Na2CoS2 [Ibam] was studied in r2SCAN meta-GGA, where its ρ_calc equals 2.78 g cm⁻³, its energy relative to competing phases equals 0 meV atom⁻¹ and its cohesive energy (E_coh) equals 3.54 eV atom⁻¹.

Within r2SCAN meta-GGA, ThAuGe [P63/mmc, #194] is found to have a ρ_calc of 12.08 g cm⁻³, a cohesive energy (E_coh) of 5.22 eV atom⁻¹ and a total density of states (TDOS) at E_F of 0.785 per eV per atom.

Cr2B2O5 [P-1, #2] was studied in r²SCAN+U, where its ρ_calc equals 3.64 g cm⁻³ and its energy relative to competing phases equals 113 meV atom⁻¹.

Within r²SCAN+D4, P4O8 [C2/c, #15] is found to have a ρ_calc of 2.60 g cm⁻³ and an energy relative to competing phases of 75 meV atom⁻¹. In experiments on P4O8 (phase not stated), the density is 2.5 g/cm³.

Within GGA-PBE, Sc2NiSi [Amm2] is found to have a ρ_calc of 4.17 g cm⁻³, an energy relative to competing phases of 48 meV atom⁻¹, a cohesive energy (E_coh) of 5.07 eV atom⁻¹ and a total density of states (TDOS) at E_F of 0.60 per eV per atom.

Within GGA-PBEsol, α-MoSi2 [I4/mmm] is found to have a ρ_calc of 6.35 g cm⁻³ and a total density of states (TDOS) at E_F of 0.08 per eV per atom. Measurements on it find a density of 6.31 g/cm³ (given as specific gravity).

Within r²SCAN+rVV10, TaO2Br [Cmcm] is found to have a ρ_calc of 7.11 g cm⁻³, an energy relative to competing phases of -15 meV atom⁻¹ and a cohesive energy (E_coh) of 6.41 eV atom⁻¹.

Within r²SCAN+U, CoFe5O8 [Pmna, #53] is found to have a ρ_calc of 5.19 g cm⁻³ and an energy relative to competing phases of -2 meV atom⁻¹.

Within r2SCAN meta-GGA, triclinic CuWO4 is found to have a ρ_calc of 7.74 g cm⁻³, an energy relative to competing phases of 1 meV atom⁻¹ and a cohesive energy (E_coh) of 5.67 eV atom⁻¹. As measured, it has a density of 7.5 g/cm³ (298 K).

Mn4CrSe5 [C2221] was studied in r2SCAN meta-GGA, where its ρ_calc equals 5.64 g cm⁻³, its energy relative to competing phases equals 49 meV atom⁻¹ and its cohesive energy (E_coh) equals 3.76 eV atom⁻¹.

Zn2GaPN4 [I-42m, #121] was studied in r2SCAN meta-GGA, where its ρ_calc equals 5.65 g cm⁻³ and its cohesive energy (E_coh) equals 4.09 eV atom⁻¹.

Within r2SCAN meta-GGA, Ba3TiTc2O9 [P4/mmm, #123] is found to have a ρ_calc of 6.82 g cm⁻³, an energy relative to competing phases of 2 meV atom⁻¹ and a cohesive energy (E_coh) of 6.00 eV atom⁻¹.

Within DFT-LDA, YPdGa [Pnma] is found to have a ρ_calc of 7.94 g cm⁻³ and a total density of states (TDOS) at E_F of 0.59 per eV per atom.

Within r2SCAN meta-GGA, Lu2HfRe5Al [C2/c, #15] is found to have a ρ_calc of 15.59 g cm⁻³, a cohesive energy (E_coh) of 6.66 eV atom⁻¹ and a total density of states (TDOS) at E_F of 0.55 per eV per atom.

TiCoRuGe [F-43m, #216] was studied in r2SCAN meta-GGA, where its ρ_calc equals 8.85 g cm⁻³, its energy relative to competing phases equals 86 meV atom⁻¹, its cohesive energy (E_coh) equals 5.44 eV atom⁻¹ and its total density of states (TDOS) at E_F equals 0.34 per eV per atom.

Within GGA-PBE, LiPdHg2Bi2 [F222] is found to have a ρ_calc of 11.15 g cm⁻³, a cohesive energy (E_coh) of 2.01 eV atom⁻¹ and a total density of states (TDOS) at E_F of 0.31 per eV per atom.